{"compound": "Pt₂Au₃", "space_group": "R3̄m", "system": "biaxially strained by +2% in the (0001) plane", "method": "OFR2", "D(E) averaged from about 0.2 eV below to about 0.2 eV above EF [states/eV per atom]": 0.478, "mean biaxial stress (tension positive) [GPa]": 4.390}
{"compound": "Hf2RhNi", "space_group": "P4/mmm", "method": "r²SCAN", "D(E) averaged from about 0.2 eV below to about 0.2 eV above EF [states/eV per atom]": 0.897}